Computed values

binary-encounter-Bethe (BEB) theory on G0W0 levels//ωB97X-D3(BJ) run on gaseous SH(OiPr), name: hydrido(isopropoxo)sulfur (remark: not checked against measurements) finished: Maxwellian electron-impact ionization rate coefficient at Te = 2 eV = 3.3e-16 m³/s, Maxwellian electron-impact ionization rate coefficient at Te = 3 eV = 2.7e-15 m³/s, Maxwellian electron-impact ionization rate coefficient at Te = 5 eV = 1.8e-14 m³/s, Maxwellian electron-impact ionization rate coefficient at Te = 10 eV = 9.6e-14 m³/s
binary-encounter-Bethe (BEB) theory on G0W0 levels//ωB97X-D3(BJ) run on gaseous WHF4, name: tetrafluorohydridotungsten (remark: not checked against measurements) finished: Maxwellian electron-impact ionization rate coefficient at Te = 2 eV = 7.6e-17 m³/s, Maxwellian electron-impact ionization rate coefficient at Te = 3 eV = 7.5e-16 m³/s, Maxwellian electron-impact ionization rate coefficient at Te = 5 eV = 6.5e-15 m³/s, Maxwellian electron-impact ionization rate coefficient at Te = 10 eV = 4.4e-14 m³/s
binary-encounter-Bethe (BEB) theory on G0W0 levels//ωB97X-D3(BJ) run on gaseous ZrCl(OMe)2, name: chlorodimethoxozirconium (remark: not checked against measurements) finished: Maxwellian electron-impact ionization rate coefficient at Te = 2 eV = 9.1e-16 m³/s, Maxwellian electron-impact ionization rate coefficient at Te = 3 eV = 5.3e-15 m³/s, Maxwellian electron-impact ionization rate coefficient at Te = 5 eV = 2.9e-14 m³/s, Maxwellian electron-impact ionization rate coefficient at Te = 10 eV = 1.3e-13 m³/s
binary-encounter-Bethe (BEB) theory on G0W0 levels//ωB97X-D3(BJ) run on gaseous CHF2CF2CHF2, name: 1,1,2,2,3,3-hexafluoropropane (remark: not checked against measurements) finished: Maxwellian electron-impact ionization rate coefficient at Te = 2 eV = 2.7e-17 m³/s, Maxwellian electron-impact ionization rate coefficient at Te = 3 eV = 4.6e-16 m³/s, Maxwellian electron-impact ionization rate coefficient at Te = 5 eV = 5.5e-15 m³/s, Maxwellian electron-impact ionization rate coefficient at Te = 10 eV = 4.7e-14 m³/s
binary-encounter-Bethe (BEB) theory on G0W0 levels//ωB97X-D3(BJ) run on gaseous GaMe(O2CH), name: (formato)(methyl)gallium (remark: not checked against measurements) finished: Maxwellian electron-impact ionization rate coefficient at Te = 2 eV = 3.5e-16 m³/s, Maxwellian electron-impact ionization rate coefficient at Te = 3 eV = 2.4e-15 m³/s, Maxwellian electron-impact ionization rate coefficient at Te = 5 eV = 1.5e-14 m³/s, Maxwellian electron-impact ionization rate coefficient at Te = 10 eV = 7.5e-14 m³/s
binary-encounter-Bethe (BEB) theory on G0W0 levels//ωB97X-D3(BJ) run on gaseous VCl3(SH), name: trichloro(sulfanyl)vanadium (remark: not checked against measurements) finished: Maxwellian electron-impact ionization rate coefficient at Te = 2 eV = 3.5e-16 m³/s, Maxwellian electron-impact ionization rate coefficient at Te = 3 eV = 3.3e-15 m³/s, Maxwellian electron-impact ionization rate coefficient at Te = 5 eV = 2.3e-14 m³/s, Maxwellian electron-impact ionization rate coefficient at Te = 10 eV = 1.2e-13 m³/s
binary-encounter-Bethe (BEB) theory on G0W0 levels//ωB97X-D3(BJ) run on gaseous InMeCl2, name: dichloro(methyl)indium (remark: not checked against measurements) finished: Maxwellian electron-impact ionization rate coefficient at Te = 2 eV = 2.9e-16 m³/s, Maxwellian electron-impact ionization rate coefficient at Te = 3 eV = 2.7e-15 m³/s, Maxwellian electron-impact ionization rate coefficient at Te = 5 eV = 1.9e-14 m³/s, Maxwellian electron-impact ionization rate coefficient at Te = 10 eV = 1e-13 m³/s
binary-encounter-Bethe (BEB) theory on G0W0 levels//ωB97X-D3(BJ) run on gaseous Hf(NHMe)4, name: tetrakis(methylamido)hafnium (remark: not checked against measurements) finished: Maxwellian electron-impact ionization rate coefficient at Te = 2 eV = 1.3e-15 m³/s, Maxwellian electron-impact ionization rate coefficient at Te = 3 eV = 8.4e-15 m³/s, Maxwellian electron-impact ionization rate coefficient at Te = 5 eV = 4.6e-14 m³/s, Maxwellian electron-impact ionization rate coefficient at Te = 10 eV = 2.2e-13 m³/s